Computed values

compound  system  functional  min. d(C–Mo), adsorbate C to surface Mo [angstrom]
CF3 on an otherwise clean Mo(110) surface  coverage 0.89 per nm², intact  rev-vdW-DF2  2.23